DFT results

| compound | case | functional | remark | adsorption energy E_ads (negative = exothermic) [eV] |
|---|---|---|---|---|
| SiH3Cl adsorbed on hydroxylated α-quartz SiO2(0001) with 9.7 geminal OH groups per nm² | coverage 0.70 per nm², intact | ωB97M-V//r2SCAN+rVV10 | the same calculation in r2SCAN+rVV10 missed its lab check | -0.32 |